DFT results

We ran r²SCAN+D3(BJ) on orthorhombic Rh₂B(010) surface (space group Pnma, #62) (film thickness 3.8 Å) and found that its work function Φ is 4.73 eV.